First-principles data

Task: estimate the PBE result for TlAs(110) surface in F-43m (6.7-Å-thick slab).
Answer: CBM depth below vacuum 4.4 eV

Task: estimate the PBE result for CdGa₄As₄Se in R3m.
Answer: E_f -0.4 eV atom⁻¹

Task: estimate the SevenNet-l3i5 (machine-learned potential) result for Th₃B₂C₃(110) surface in P2/m (10.4-Å-thick slab).
Answer: surface energy σ 0.8 J m⁻²

Task: estimate the PBEsol result for a Cd(Ag) center (14-fold site) in SrAg₄Sb₂ in R-3m (25% Cd-doped).
Answer: density of states N(E) averaged over approximately E_F ± 0.4 eV 0.231 states/eV per atom

Q: What does PBE give for the (110) surface of ZnTe in F-43m (8.7 Å film)?
A: The average nearest-neighbour interatomic distance is 2.627 Å, the film thickness (nucleus to nucleus) is 6.981 Å and the shortest interatomic distance d_min is 2.619 Å.

Q: What does PBE give for a W(Hf) center in ordered Hf₀.₅Ti₀.₅Si₂ in F222 (1/6 substitution)?
A: The density of states N(E) averaged over approximately E_F ± 0.4 eV is 0.312 states/eV per atom.

Task: estimate the HSE06 result for HfZrI8 in P2.
Answer: calculated electronic band gap 2.6 eV

Q: What does LDA give for the (101) face of Bi₂O₂Se (bismuth oxyselenide) in I4/mmm (11.1-Å-thick slab) (remark: doubtful: it includes the strain energy of another functional's geometry)?
A: The surface energy σ is 0.6 J m⁻².

Task: estimate the r2SCAN result for a neutral Vac(Sb) center in AlSb (aluminium antimonide) in F-43m (periodic cell with 54 atoms) (remark: doubtful: the moment doesn't fit the electron count, so bands are partly filled on this k-mesh).
Answer: net spin magnetic moment per cell 0.750 μB and largest local magnetic moment (spin contribution) 0.059 μB

Q: What does optB88-vdW give for NaLi₂Bi₃S₆ in C2/m?
A: The average volume per atom is 23 Å³ per atom.

Task: estimate the r2SCAN result for a neutral H interstitial in stishovite (SiO2) in P42/mnm (24-atom cell).
Answer: largest host-atom relaxation distance 0.183 Å

Task: estimate the PBE result for Nb₂MnSi₆(001) surface in C222 (19.6-Å-thick slab).
Answer: magnetic moment per atom 0.1 μB per atom